triclinic Al2 Cs2 Lu1 Na1 O46 Si14 V8 in P1 | r²SCAN+U+rVV10 | net magnetization: 0.05 μB/atom
orthorhombic Al3 B1 in Cmcm | r²SCAN | net magnetization: 0.00 μB/atom
tetragonal Be2 Ge1 N2 O1 in I-4m2 | r²SCAN | net magnetization: 0.00 μB/atom
triclinic Bi1 Ga5 P4 in P1 | r²SCAN+rVV10 | net magnetization: 0.00 μB/atom
Rb2K2ZrPo4 in Pbcn | r²SCAN | net magnetization: 0.00 μB/atom
Ba4Zr3Sn5O20 in R-3m | r²SCAN | net magnetization: 0.00 μB/atom
triclinic Al1 Mo3 O6 in P1 | r²SCAN | net magnetization: 0.00 μB/atom
cubic Co7 Ni1 in Fm-3m | r²SCAN | net magnetization: 1.71 μB/atom